Calculated properties

A neutral Mo vacancy in V2MoFe (space group P4/mmm) (32-atom cell, from the pure elements) was studied in MACE-MPA-0 (machine-learned potential), where its defect formation energy equals 2.52 eV.
Within DFT (PBEsol), a (11$\bar{2}$0)-oriented surface of Cd$_2$KCsP$_2$ (space group P$\bar{3}$m1, no. 164) (slab thickness = 8.8 Å) is found to have an ionisation energy of 3.62 eV.